Relaxed structures from a DFT study of an As vacancy near the interface of pseudomorphic In0.5Al0.5As on In0.5Ga0.5As(001)

They can include metastable forms and reference structures, such as a clean host or a free molecule. Learned potentials proposed many of the starting structures, and made any amorphous part.

A periodic cell (Al24As95Ga24In48, charge -3), relaxed in r2SCAN:
191
Lattice="11.8138 0 0 0 11.8138 0 0 0 35.1779" pbc="T T T"
As 4.341 1.399 0.71
As 10.247 1.414 0.725
As 1.636 4.395 0.728
As 7.539 4.4 0.715
As 4.336 7.316 0.73
As 10.243 7.322 0.711
As 1.645 10.302 0.713
As 7.542 10.311 0.726
Ga 2.991 2.879 2.198
Ga 8.886 2.903 2.203
In 5.935 5.84 2.236
In 0.033 5.867 2.223
Ga 2.99 8.812 2.215
Ga 8.902 8.81 2.204
In 0.05 11.76 2.221
In 5.938 11.763 2.24
As 1.642 1.422 3.679
As 7.542 1.437 3.675
As 4.366 4.303 3.662
As 10.253 4.367 3.654
As 1.638 7.334 3.669
As 7.527 7.35 3.651
As 4.342 10.278 3.68
As 10.292 10.257 3.656
Ga 3.012 5.808 5.107
Ga 8.887 5.859 5.121
Ga 8.921 11.743 5.121
In 5.928 2.839 5.237
In 0.033 2.894 5.16
In 0.08 8.82 5.204
In 5.94 8.807 5.188
Ga 2.997 11.759 5.2
As 10.266 1.403 6.604
As 1.644 4.363 6.594
As 7.534 4.398 6.594
As 4.346 7.252 6.557
As 10.248 7.318 6.574
As 7.571 10.304 6.572
As 4.4 1.31 6.725
As 1.701 10.257 6.681
Ga 3.006 2.881 8.091
Ga 8.889 2.916 8.06
In 11.811 5.824 8.054
In 6.014 5.934 8.124
Ga 8.834 8.757 8.073
In 0.065 11.756 8.11
Ga 3.132 8.731 8.172
In 5.964 11.527 8.293
As 7.508 1.482 9.491
As 10.209 4.402 9.517
As 4.312 4.454 9.508
As 1.528 7.339 9.482
As 10.182 10.329 9.5
As 1.677 1.4 9.588
As 7.341 7.588 9.639
In 4.628 9.842 10.09
Ga 8.783 5.999 10.864
In 0.022 2.93 10.968
In 5.89 2.948 10.96
Ga 2.951 5.987 10.978
In 11.795 8.873 10.956
Ga 8.767 11.779 11.007
Ga 3.064 11.721 11.139
As 4.354 7.696 12.138
As 7.244 10.208 12.169
As 10.164 1.508 12.419
As 1.576 4.479 12.423
As 7.461 4.506 12.387
As 10.16 7.417 12.407
As 4.295 1.561 12.524
As 1.467 10.388 12.508
In 5.835 6.121 13.685
Ga 8.72 8.968 13.737
Ga 8.809 3.017 13.845
Ga 2.923 8.872 13.794
In 5.957 11.791 13.796
In 11.711 0.061 13.936
Ga 2.942 3.057 13.908
In 11.768 5.959 13.855
As 7.463 1.52 15.326
As 10.185 4.468 15.339
As 4.315 4.592 15.291
As 1.565 7.433 15.33
As 7.459 7.449 15.295
As 4.28 10.377 15.299
As 10.106 10.363 15.338
As 1.567 1.538 15.35
In 5.867 3.038 16.734
Ga 8.809 5.961 16.75
Ga 2.936 0.034 16.759
Ga 8.806 0.049 16.791
In 11.781 2.998 16.806
Ga 2.925 5.976 16.783
In 5.864 8.909 16.764
In 11.762 8.914 16.759
As 4.286 1.535 18.242
As 10.184 1.509 18.284
As 1.579 4.481 18.275
As 7.476 4.473 18.261
As 4.283 7.434 18.283
As 10.179 7.421 18.258
As 1.568 10.376 18.258
As 7.458 10.377 18.281
In 11.792 0.031 19.726
In 5.868 0.053 19.718
Al 2.93 2.988 19.712
Al 8.83 2.993 19.718
In 5.88 5.942 19.722
In 11.781 5.95 19.719
Al 2.921 8.903 19.719
Al 8.828 8.896 19.713
As 1.587 1.509 21.206
As 7.488 1.512 21.209
As 4.287 4.449 21.207
As 10.192 4.454 21.206
As 1.581 7.418 21.208
As 7.49 7.415 21.208
As 4.28 10.369 21.207
As 10.192 10.355 21.206
Al 2.933 0.025 22.664
Al 8.842 0.022 22.656
In 5.888 2.978 22.675
In 11.796 2.977 22.668
Al 2.934 5.928 22.657
Al 8.842 5.93 22.66
In 5.886 8.889 22.665
In 11.794 8.884 22.675
As 4.295 1.482 24.149
As 10.203 1.481 24.143
As 1.593 4.45 24.145
As 7.501 4.452 24.148
As 4.295 7.39 24.141
As 10.202 7.388 24.148
As 1.592 10.358 24.149
As 7.5 10.358 24.144
In 5.899 0.009 25.621
In 11.804 0.01 25.621
Al 2.945 2.961 25.602
Al 8.853 2.96 25.6
In 5.897 5.918 25.619
In 11.805 5.915 25.621
Al 2.945 8.867 25.6
Al 8.851 8.868 25.6
As 1.604 1.485 27.085
As 7.511 1.485 27.084
As 4.306 4.418 27.082
As 10.212 4.417 27.083
As 1.604 7.392 27.084
As 7.51 7.392 27.084
As 4.306 10.323 27.083
As 10.212 10.324 27.082
Al 2.956 5.898 28.541
Al 8.862 5.899 28.543
Al 2.956 11.806 28.543
Al 8.863 11.806 28.541
In 0.002 2.948 28.57
In 5.908 2.948 28.569
In 0.002 8.855 28.569
In 5.909 8.854 28.57
As 4.317 1.446 30.022
As 10.223 1.446 30.02
As 1.615 4.426 30.021
As 7.521 4.427 30.022
As 4.316 7.351 30.018
As 10.223 7.353 30.021
As 1.615 10.332 30.023
As 7.523 10.333 30.02
Al 2.966 2.93 31.486
Al 8.873 2.93 31.484
In 0.013 5.886 31.517
In 5.918 5.886 31.519
Al 2.967 8.834 31.483
Al 8.873 8.838 31.486
In 0.012 11.794 31.518
In 5.922 11.791 31.517
As 1.625 1.459 32.961
As 7.533 1.46 32.959
As 4.325 4.383 32.961
As 10.235 4.381 32.957
As 1.625 7.364 32.961
As 7.53 7.368 32.96
As 4.333 10.28 32.954
As 10.233 10.291 32.96
Al 2.975 5.868 34.433
Al 8.882 5.868 34.423
Al 2.983 11.768 34.417
Al 8.884 11.778 34.431
In 0.022 2.919 34.469
In 5.928 2.915 34.465
In 0.025 8.826 34.465
In 5.931 8.821 34.477

A periodic cell (Al24As95Ga24In48, charge -3), relaxed in r2SCAN:
191
Lattice="11.8138 0 0 0 11.8138 0 0 0 35.1779" pbc="T T T"
As 4.296 1.408 0.711
As 10.192 1.417 0.735
As 1.601 4.401 0.722
As 7.497 4.402 0.734
As 10.201 7.326 0.706
As 1.598 10.315 0.73
As 7.479 10.317 0.712
As 4.308 7.299 0.756
Ga 2.946 2.891 2.202
Ga 8.822 2.891 2.232
In 11.799 5.862 2.213
Ga 2.964 8.827 2.221
Ga 8.83 8.807 2.18
In 5.877 11.761 2.245
In 11.793 11.762 2.244
In 5.889 5.812 2.291
As 1.599 7.334 3.641
As 10.156 10.278 3.635
As 7.474 1.41 3.7
As 1.58 1.451 3.666
As 4.335 4.247 3.722
As 10.203 4.371 3.652
As 7.486 7.356 3.665
As 4.3 10.284 3.705
Ga 2.98 5.828 5.089
Ga 8.829 5.841 5.128
In 11.764 8.805 5.084
In 11.785 2.907 5.169
In 5.987 8.888 5.225
Ga 8.77 11.679 5.208
Ga 2.924 11.798 5.184
In 5.853 2.713 5.342
As 4.3 7.33 6.501
As 1.495 10.304 6.518
As 10.155 1.438 6.577
As 1.596 4.409 6.566
As 7.471 4.366 6.599
As 10.205 7.327 6.555
As 7.329 10.474 6.797
As 4.315 1.156 6.874
Ga 8.817 8.887 7.944
Ga 3.083 8.984 7.948
In 11.787 0 8.042
Ga 2.936 2.891 8.021
In 5.887 5.904 8.03
Ga 8.761 2.848 8.126
In 0.031 5.922 8.057
In 4.657 10.906 8.976
As 7.289 1.25 9.323
As 1.663 7.466 9.417
As 1.476 1.579 9.51
As 4.309 4.405 9.49
As 10.182 4.443 9.457
As 7.54 7.374 9.457
As 10.194 10.327 9.49
In 6.04 9.156 10.656
Ga 3.07 0.174 10.793
Ga 8.806 0.088 10.873
In 5.995 2.905 10.87
Ga 8.883 5.938 10.919
Ga 3.002 5.992 10.893
In 0.063 8.916 10.912
In 11.772 3.066 10.976
As 4.417 7.576 12.23
As 1.681 10.454 12.314
As 10.213 1.519 12.401
As 4.318 1.6 12.438
As 1.631 4.524 12.401
As 7.509 4.469 12.38
As 10.253 7.44 12.388
As 7.561 10.388 12.428
In 5.917 6.038 13.747
In 0.054 0.049 13.802
In 5.917 0.061 13.815
Ga 8.868 3.005 13.843
Ga 3.002 8.938 13.752
Ga 3.001 3.067 13.872
In 0.026 5.977 13.857
Ga 8.912 8.928 13.856
As 1.621 1.548 15.316
As 7.511 1.53 15.33
As 10.243 4.478 15.329
As 4.361 4.562 15.319
As 7.529 7.438 15.311
As 1.646 7.474 15.298
As 4.334 10.385 15.31
As 10.279 10.405 15.335
Ga 2.978 0.056 16.753
Ga 8.89 0.056 16.766
In 0.022 2.999 16.786
In 5.926 3.033 16.765
Ga 2.985 5.997 16.768
Ga 8.878 5.956 16.765
In 0.049 8.922 16.783
In 5.931 8.913 16.767
As 4.333 1.535 18.251
As 10.237 1.522 18.275
As 1.628 4.494 18.254
As 7.53 4.484 18.273
As 4.338 7.447 18.28
As 10.246 7.431 18.254
As 1.637 10.398 18.276
As 7.532 10.388 18.259
In 0.019 0.04 19.729
In 5.926 0.049 19.711
Al 2.971 3.001 19.706
Al 8.878 2.996 19.721
In 0.019 5.948 19.72
In 5.924 5.95 19.729
Al 2.979 8.913 19.728
Al 8.883 8.901 19.707
As 1.625 1.524 21.202
As 7.527 1.518 21.206
As 4.323 4.458 21.205
As 10.234 4.461 21.206
As 1.623 7.427 21.204
As 7.533 7.428 21.203
As 4.333 10.378 21.209
As 10.231 10.363 21.205
Al 2.968 0.033 22.659
Al 8.873 0.025 22.658
In 0.014 2.98 22.675
In 5.918 2.979 22.675
Al 2.966 5.935 22.658
Al 8.875 5.935 22.659
In 0.013 8.885 22.676
In 5.924 8.889 22.674
As 4.319 1.49 24.148
As 10.226 1.487 24.144
As 1.618 4.46 24.145
As 7.524 4.46 24.143
As 4.321 7.396 24.143
As 10.226 7.395 24.146
As 1.618 10.368 24.142
As 7.526 10.367 24.147
In 0.007 0.01 25.625
In 5.913 0.01 25.626
Al 2.961 2.966 25.604
Al 8.867 2.964 25.602
In 0.007 5.917 25.625
In 5.914 5.917 25.625
Al 2.961 8.873 25.6
Al 8.868 8.871 25.603
As 1.611 1.493 27.084
As 7.518 1.493 27.084
As 4.314 4.422 27.085
As 10.22 4.422 27.084
As 1.612 7.4 27.082
As 7.519 7.4 27.084
As 4.313 10.329 27.085
As 10.22 10.329 27.085
Al 2.954 5.901 28.544
Al 8.862 5.902 28.546
Al 2.954 11.809 28.546
Al 8.86 11.808 28.545
In 0.001 2.948 28.575
In 5.906 2.944 28.578
In 0 8.853 28.575
In 5.908 8.854 28.575
As 4.306 1.447 30.029
As 10.213 1.45 30.02
As 1.605 4.434 30.023
As 7.513 4.432 30.021
As 4.307 7.356 30.02
As 10.215 7.356 30.026
As 1.604 10.339 30.021
As 7.512 10.339 30.025
Al 2.947 2.933 31.492
Al 8.856 2.931 31.486
In 5.901 5.883 31.522
In 11.81 5.884 31.53
Al 2.948 8.836 31.484
Al 8.856 8.838 31.492
In 5.9 11.785 31.532
In 11.806 11.792 31.522
As 1.595 1.464 32.963
As 7.506 1.468 32.961
As 4.301 4.388 32.964
As 10.209 4.381 32.964
As 1.605 7.373 32.965
As 7.505 7.368 32.962
As 4.298 10.279 32.965
As 10.207 10.296 32.965
Al 2.949 5.873 34.44
Al 8.846 5.862 34.432
Al 2.941 11.772 34.427
Al 8.844 11.778 34.434
In 5.897 2.917 34.476
In 11.798 2.91 34.483
In 5.888 8.803 34.482
In 11.81 8.83 34.473

A periodic cell (Al24As95Ga24In48, charge -2, net moment 1 μB), relaxed in r2SCAN:
191
Lattice="11.8138 0 0 0 11.8138 0 0 0 35.1779" pbc="T T T"
As 4.333 1.406 0.701
As 10.246 1.421 0.726
As 1.634 4.396 0.728
As 7.531 4.409 0.711
As 4.334 7.323 0.731
As 10.236 7.336 0.709
As 1.627 10.32 0.712
As 7.543 10.312 0.726
Ga 2.987 2.878 2.192
Ga 8.879 2.914 2.185
In 5.926 5.84 2.233
In 0.026 5.876 2.202
Ga 2.982 8.832 2.191
Ga 8.907 8.825 2.207
In 0.03 11.766 2.232
In 5.923 11.761 2.216
As 7.526 1.437 3.646
As 10.249 4.377 3.639
As 1.621 7.365 3.64
As 7.52 7.362 3.644
As 1.644 1.416 3.688
As 4.354 4.303 3.667
As 4.333 10.285 3.674
As 10.275 10.273 3.696
In 0.025 2.899 5.134
Ga 2.988 5.844 5.059
Ga 8.887 5.875 5.091
Ga 8.866 11.763 5.128
In 5.918 2.812 5.211
In 0.112 8.847 5.216
In 5.932 8.814 5.171
Ga 2.99 11.746 5.209
As 1.616 4.416 6.543
As 7.54 4.379 6.542
As 4.318 7.274 6.533
As 10.245 1.417 6.582
As 10.24 7.35 6.553
As 7.471 10.362 6.616
As 4.391 1.303 6.743
As 1.758 10.233 6.743
Ga 2.998 2.946 7.998
Ga 8.883 2.933 8.037
In 5.957 5.864 8.004
In 11.801 5.859 8.031
Ga 8.838 8.827 7.997
In 0.031 11.732 8.046
Ga 3.23 8.714 8.306
In 5.867 11.563 8.438
As 1.542 1.558 9.429
As 7.518 1.504 9.492
As 4.296 4.453 9.485
As 10.141 4.486 9.494
As 1.537 7.322 9.494
As 7.37 7.499 9.477
As 10.171 10.333 9.49
In 5.35 9.245 10.132
In 5.91 2.989 10.924
In 11.758 3.01 10.945
Ga 8.761 6.009 10.934
In 11.775 8.847 10.919
Ga 2.928 5.944 10.982
Ga 8.783 11.807 10.995
Ga 2.341 0.625 11.543
As 4.364 7.583 12.198
As 7.292 10.224 12.196
As 10.188 1.495 12.412
As 1.578 4.449 12.434
As 7.469 4.488 12.413
As 10.166 7.421 12.421
As 1.568 10.287 12.43
As 4.358 1.584 12.515
In 5.877 6.076 13.755
Ga 2.974 8.825 13.827
Ga 8.749 8.951 13.776
In 5.944 11.757 13.819
In 0.005 0.039 13.856
Ga 2.975 3.05 13.932
Ga 8.826 2.977 13.852
In 11.783 5.942 13.864
As 1.596 1.521 15.348
As 7.464 1.497 15.322
As 10.195 4.446 15.333
As 4.329 4.577 15.326
As 1.577 7.415 15.338
As 7.485 7.445 15.321
As 4.289 10.352 15.318
As 10.166 10.381 15.295
Ga 2.944 0.023 16.781
Ga 8.841 0.037 16.776
In 5.885 3.015 16.76
In 11.796 2.979 16.804
Ga 8.835 5.941 16.765
Ga 2.931 5.961 16.809
In 5.883 8.896 16.794
In 11.773 8.911 16.761
As 4.304 1.513 18.252
As 10.201 1.495 18.277
As 1.588 4.458 18.279
As 7.494 4.461 18.264
As 4.297 7.42 18.29
As 10.202 7.408 18.255
As 1.578 10.363 18.262
As 7.492 10.371 18.27
In 5.899 0.04 19.725
In 11.805 0.021 19.735
Al 2.944 2.972 19.72
Al 8.849 2.979 19.72
In 5.896 5.928 19.735
In 11.8 5.939 19.728
Al 2.935 8.893 19.727
Al 8.849 8.883 19.713
As 1.599 1.499 21.209
As 7.507 1.505 21.21
As 4.3 4.436 21.207
As 10.207 4.444 21.204
As 1.595 7.41 21.21
As 7.506 7.409 21.205
As 10.206 10.343 21.205
As 4.3 10.359 21.201
Al 2.95 0.014 22.663
Al 8.857 0.012 22.659
In 5.902 2.968 22.681
In 11.809 2.97 22.675
Al 2.948 5.919 22.66
Al 8.856 5.921 22.66
In 5.901 8.879 22.671
In 11.806 8.874 22.681
As 4.306 1.473 24.147
As 10.215 1.474 24.143
As 1.605 4.445 24.145
As 7.512 4.447 24.146
As 4.307 7.382 24.14
As 10.212 7.379 24.146
As 1.605 10.352 24.146
As 7.511 10.352 24.144
In 0.003 0.004 25.624
In 5.909 0.002 25.624
Al 2.955 2.955 25.602
Al 8.863 2.955 25.6
In 0.002 5.909 25.623
In 5.908 5.912 25.622
Al 2.956 8.862 25.6
Al 8.861 8.862 25.601
As 1.613 1.482 27.085
As 7.519 1.483 27.081
As 4.314 4.413 27.081
As 10.22 4.413 27.082
As 1.612 7.389 27.081
As 7.518 7.39 27.084
As 4.313 10.319 27.082
As 10.22 10.32 27.081
Al 2.962 5.896 28.539
Al 8.869 5.897 28.542
Al 2.963 11.803 28.543
Al 8.869 11.804 28.539
In 0.008 2.945 28.568
In 5.916 2.944 28.569
In 0.009 8.852 28.568
In 5.915 8.851 28.569
As 4.321 1.445 30.022
As 10.225 1.447 30.018
As 1.618 4.427 30.019
As 7.525 4.426 30.021
As 4.319 7.351 30.017
As 10.227 7.354 30.02
As 1.619 10.331 30.023
As 7.526 10.334 30.019
Al 2.968 2.933 31.48
Al 8.876 2.932 31.483
In 0.016 5.886 31.514
In 5.92 5.886 31.512
Al 2.971 8.834 31.483
Al 8.876 8.841 31.481
In 0.013 11.794 31.51
In 5.923 11.789 31.516
As 1.622 1.464 32.954
As 7.534 1.461 32.96
As 4.324 4.388 32.958
As 10.234 4.387 32.96
As 1.626 7.365 32.962
As 7.53 7.37 32.954
As 4.332 10.282 32.96
As 10.232 10.297 32.957
Al 2.976 5.871 34.431
Al 8.879 5.877 34.418
Al 2.974 11.775 34.409
Al 8.884 11.782 34.428
In 0.023 2.921 34.461
In 5.926 2.919 34.455
In 0.023 8.832 34.454
In 5.935 8.819 34.47

A periodic cell (Al24As95Ga24In48, charge -2, net moment 1 μB), relaxed in r2SCAN:
191
Lattice="11.8138 0 0 0 11.8138 0 0 0 35.1779" pbc="T T T"
As 4.333 1.403 0.711
As 10.237 1.42 0.734
As 1.628 4.394 0.733
As 7.528 4.403 0.721
As 4.326 7.32 0.736
As 10.233 7.331 0.718
As 1.623 10.308 0.725
As 7.537 10.312 0.733
Ga 2.981 2.874 2.195
Ga 8.876 2.911 2.202
In 5.922 5.842 2.236
In 0.021 5.871 2.214
Ga 2.974 8.816 2.21
Ga 8.896 8.818 2.211
In 0.023 11.761 2.234
In 5.928 11.765 2.232
As 1.63 1.419 3.686
As 7.528 1.439 3.676
As 4.35 4.302 3.665
As 10.244 4.377 3.657
As 1.616 7.342 3.669
As 7.516 7.355 3.655
As 4.33 10.282 3.676
As 10.266 10.266 3.695
In 0.02 2.897 5.149
Ga 2.987 5.81 5.09
Ga 8.88 5.87 5.117
Ga 8.884 11.76 5.146
In 5.926 2.848 5.225
In 0.08 8.829 5.221
In 5.919 8.804 5.173
Ga 2.976 11.743 5.192
As 4.33 7.247 6.537
As 10.261 1.41 6.611
As 1.617 4.378 6.589
As 7.532 4.399 6.591
As 10.22 7.343 6.586
As 7.5 10.32 6.609
As 4.361 1.334 6.711
As 1.724 10.242 6.71
In 11.797 5.847 8.048
Ga 2.984 2.91 8.078
Ga 8.889 2.926 8.053
In 5.987 5.923 8.085
Ga 8.815 8.796 8.072
In 0.068 11.752 8.095
Ga 3.188 8.719 8.207
In 5.907 11.632 8.308
As 7.517 1.498 9.518
As 10.185 4.433 9.52
As 4.311 4.454 9.503
As 1.54 7.34 9.479
As 10.188 10.334 9.5
As 1.678 1.411 9.563
As 7.299 7.598 9.598
In 4.903 9.585 10.169
Ga 8.766 6.03 10.9
In 11.811 8.874 10.943
In 0.014 2.943 10.961
In 5.904 2.98 10.965
Ga 2.938 5.965 10.969
Ga 8.784 11.778 11.008
Ga 3.154 11.765 11.051
As 4.334 7.64 12.185
As 7.265 10.221 12.185
As 10.184 1.499 12.412
As 1.578 4.468 12.422
As 7.479 4.51 12.4
As 10.178 7.43 12.406
As 1.562 10.388 12.425
As 4.334 1.56 12.511
In 5.868 6.106 13.724
Ga 8.744 8.964 13.75
Ga 2.936 8.882 13.813
In 5.973 11.794 13.815
In 11.783 0.055 13.887
Ga 2.948 3.043 13.902
Ga 8.836 3.009 13.851
In 11.778 5.955 13.858
As 1.587 1.532 15.346
As 7.485 1.522 15.326
As 10.201 4.466 15.339
As 4.324 4.577 15.286
As 1.574 7.436 15.323
As 7.481 7.458 15.306
As 4.298 10.377 15.304
As 10.156 10.371 15.302
In 5.884 3.035 16.743
Ga 2.953 0.032 16.768
Ga 8.845 0.05 16.777
In 11.797 2.994 16.808
Ga 2.939 5.974 16.779
Ga 8.827 5.958 16.759
In 5.881 8.912 16.78
In 11.776 8.914 16.764
As 4.304 1.531 18.241
As 10.204 1.506 18.279
As 1.594 4.481 18.266
As 7.49 4.474 18.26
As 4.298 7.429 18.278
As 10.197 7.419 18.255
As 1.581 10.376 18.256
As 7.489 10.383 18.266
In 11.807 0.029 19.733
In 5.893 0.051 19.718
Al 2.945 2.989 19.711
Al 8.845 2.99 19.716
In 5.893 5.941 19.729
In 11.798 5.948 19.724
Al 2.935 8.901 19.718
Al 8.845 8.896 19.712
As 1.6 1.513 21.202
As 7.503 1.514 21.206
As 4.299 4.448 21.205
As 10.205 4.452 21.201
As 1.593 7.42 21.205
As 7.503 7.419 21.203
As 4.297 10.368 21.197
As 10.205 10.353 21.204
Al 2.947 0.024 22.659
Al 8.853 0.021 22.657
In 5.899 2.976 22.679
In 11.806 2.977 22.672
Al 2.945 5.928 22.657
Al 8.853 5.93 22.658
In 5.896 8.888 22.669
In 11.804 8.882 22.679
As 4.304 1.481 24.147
As 10.212 1.481 24.142
As 1.602 4.452 24.144
As 7.51 4.454 24.145
As 4.304 7.39 24.14
As 10.21 7.386 24.146
As 1.603 10.361 24.144
As 7.508 10.36 24.143
In 5.905 0.008 25.624
In 11.812 0.009 25.622
Al 2.952 2.961 25.602
Al 8.86 2.961 25.6
In 5.904 5.917 25.621
In 11.812 5.914 25.623
Al 2.952 8.868 25.6
Al 8.858 8.868 25.601
As 1.609 1.486 27.085
As 7.516 1.487 27.084
As 4.31 4.418 27.083
As 10.216 4.418 27.084
As 1.608 7.394 27.083
As 7.515 7.394 27.084
As 4.309 10.324 27.084
As 10.217 10.325 27.083
Al 2.958 5.899 28.542
Al 8.864 5.9 28.544
Al 2.958 11.806 28.545
Al 8.865 11.807 28.543
In 0.004 2.947 28.57
In 5.911 2.947 28.571
In 0.004 8.854 28.57
In 5.91 8.854 28.57
As 4.316 1.447 30.025
As 10.222 1.449 30.022
As 1.615 4.427 30.023
As 7.521 4.428 30.025
As 4.315 7.353 30.021
As 10.222 7.356 30.024
As 1.615 10.333 30.026
As 7.522 10.335 30.023
Al 2.963 2.932 31.487
Al 8.871 2.932 31.487
In 0.01 5.886 31.517
In 5.916 5.887 31.517
Al 2.965 8.834 31.486
Al 8.87 8.841 31.487
In 0.01 11.794 31.515
In 5.917 11.79 31.519
As 1.619 1.46 32.965
As 7.528 1.461 32.964
As 4.32 4.388 32.964
As 10.229 4.386 32.965
As 1.621 7.365 32.966
As 7.525 7.37 32.964
As 4.326 10.283 32.964
As 10.228 10.297 32.964
Al 2.969 5.869 34.435
Al 8.875 5.873 34.427
Al 2.97 11.768 34.422
Al 8.878 11.781 34.434
In 0.016 2.919 34.468
In 5.921 2.918 34.461
In 0.017 8.829 34.46
In 5.926 8.821 34.478

A periodic cell (Al24As95Ga24In48, charge -1), relaxed in r2SCAN:
191
Lattice="11.8138 0 0 0 11.8138 0 0 0 35.1779" pbc="T T T"
As 10.227 1.45 0.736
As 4.302 1.477 0.742
As 1.616 4.436 0.737
As 7.509 4.433 0.729
As 4.322 7.341 0.75
As 10.215 7.371 0.733
As 1.614 10.339 0.728
As 7.506 10.342 0.723
Ga 8.859 2.94 2.194
Ga 2.968 2.976 2.242
In 0.013 5.907 2.214
Ga 2.972 8.856 2.204
Ga 8.85 8.856 2.203
In 0.023 11.803 2.23
In 5.892 11.797 2.21
In 5.905 5.857 2.259
As 10.222 4.416 3.649
As 1.629 1.474 3.688
As 7.48 1.476 3.655
As 1.623 7.38 3.669
As 7.48 7.393 3.676
As 4.319 10.316 3.684
As 10.217 10.322 3.665
As 4.326 4.403 3.78
In 0.015 2.957 5.13
Ga 8.845 5.89 5.105
In 0.01 8.84 5.129
Ga 8.829 11.806 5.112
Ga 2.99 5.991 5.232
In 5.881 8.834 5.208
Ga 2.98 11.805 5.181
In 5.889 2.834 5.256
As 10.16 1.513 6.54
As 1.641 4.404 6.591
As 7.461 4.456 6.587
As 10.242 7.333 6.557
As 7.503 10.339 6.606
As 1.548 10.369 6.585
As 4.403 1.253 6.79
As 4.214 7.569 6.787
In 11.732 0.038 7.988
Ga 2.996 2.889 8.041
Ga 8.821 2.969 8.036
In 0.017 5.869 8.037
In 5.862 5.961 8.041
Ga 8.885 8.827 7.996
Ga 2.815 9.255 8.45
In 5.916 11.43 8.463
As 1.575 1.436 9.448
As 7.51 1.469 9.491
As 4.321 4.412 9.496
As 10.216 4.415 9.489
As 1.547 7.378 9.511
As 7.497 7.413 9.483
As 10.218 10.321 9.489
Ga 2.836 11.343 10.496
In 5.925 9.282 10.565
Ga 8.823 5.889 10.942
Ga 2.991 5.961 10.922
Ga 8.888 0.027 10.955
In 5.863 2.871 10.97
In 0.037 2.955 10.954
In 11.743 8.797 10.989
As 4.199 1.256 12.199
As 4.418 7.587 12.182
As 10.249 1.497 12.418
As 1.647 4.446 12.383
As 7.464 4.408 12.39
As 10.173 7.323 12.442
As 1.565 10.294 12.38
As 7.52 10.353 12.395
Ga 2.995 2.861 13.74
In 5.897 6.016 13.743
In 5.877 0.025 13.792
Ga 2.994 8.851 13.78
In 0.027 0.012 13.86
Ga 8.852 2.962 13.857
In 0.025 5.881 13.867
Ga 8.841 8.852 13.856
As 4.333 4.435 15.201
As 1.631 1.483 15.312
As 7.488 1.473 15.301
As 10.228 4.415 15.331
As 1.634 7.389 15.287
As 7.487 7.389 15.327
As 4.324 10.329 15.296
As 10.235 10.324 15.308
In 5.912 2.994 16.738
Ga 2.974 5.877 16.721
In 0.019 2.941 16.788
Ga 8.864 5.906 16.771
In 0.031 8.856 16.77
In 5.898 8.866 16.791
Ga 2.978 11.803 16.761
Ga 8.863 11.808 16.755
As 4.331 1.488 18.227
As 10.224 1.458 18.248
As 1.619 4.435 18.241
As 4.311 7.353 18.24
As 10.235 7.379 18.242
As 7.511 4.434 18.252
As 1.616 10.341 18.252
As 7.513 10.342 18.251
In 5.918 0.014 19.714
Al 2.97 2.949 19.698
Al 8.872 2.948 19.701
In 0.017 5.904 19.718
In 5.916 5.905 19.727
Al 2.965 8.846 19.7
Al 8.875 8.859 19.701
In 0.011 11.805 19.726
As 1.616 1.483 21.185
As 7.523 1.485 21.193
As 4.316 4.414 21.193
As 10.226 4.416 21.184
As 1.614 7.388 21.193
As 7.524 7.391 21.188
As 4.319 10.325 21.177
As 10.223 10.321 21.194
Al 8.874 5.902 22.645
Al 2.966 11.807 22.643
In 0.014 2.949 22.668
In 5.919 2.95 22.674
Al 2.965 5.901 22.65
In 0.012 8.854 22.674
In 5.92 8.861 22.665
Al 8.872 11.809 22.65
As 4.315 1.459 24.133
As 10.224 1.462 24.134
As 1.615 4.435 24.135
As 7.523 4.438 24.134
As 4.318 7.37 24.131
As 10.222 7.366 24.136
As 1.616 10.344 24.133
As 7.521 10.343 24.135
Al 2.965 2.947 25.595
Al 8.872 2.949 25.594
In 0.011 5.901 25.62
In 5.919 5.903 25.618
Al 2.966 8.856 25.593
Al 8.871 8.855 25.595
In 0.013 11.808 25.619
In 5.917 11.808 25.619
As 1.615 1.483 27.08
As 7.521 1.483 27.077
As 4.316 4.413 27.079
As 10.222 4.413 27.079
As 1.615 7.39 27.077
As 7.521 7.39 27.08
As 4.315 10.32 27.079
As 10.223 10.32 27.079
Al 2.964 5.902 28.54
Al 8.871 5.9 28.54
Al 2.965 11.807 28.541
Al 8.87 11.808 28.54
In 0.01 2.947 28.567
In 5.918 2.946 28.568
In 0.011 8.854 28.567
In 5.916 8.854 28.567
As 4.316 1.456 30.026
As 10.22 1.459 30.023
As 1.613 4.437 30.022
As 7.521 4.435 30.023
As 4.312 7.367 30.025
As 10.222 7.364 30.023
As 1.614 10.343 30.024
As 7.52 10.343 30.022
Al 2.963 2.947 31.485
Al 8.871 2.947 31.489
In 0.01 5.899 31.516
In 5.916 5.899 31.512
Al 2.962 8.856 31.491
Al 8.87 8.853 31.485
In 0.009 11.808 31.512
In 5.917 11.802 31.519
As 1.61 1.483 32.965
As 7.519 1.482 32.968
As 4.313 4.412 32.965
As 10.223 4.41 32.973
As 1.612 7.389 32.971
As 7.519 7.386 32.965
As 4.313 10.316 32.979
As 10.22 10.319 32.964
Al 2.96 0.002 34.438
Al 2.965 5.9 34.435
Al 8.867 5.9 34.435
Al 8.87 11.804 34.432
In 0.012 2.944 34.468
In 5.911 2.943 34.459
In 5.912 8.836 34.467
In 0.006 8.855 34.46
